B3LYP predicts that Cd2Mg6S5Te3 (P3m1) (+0.5% biaxial strain in the (0001) plane) has a calculated lowest direct band-gap energy E_dir of 1.772 eV.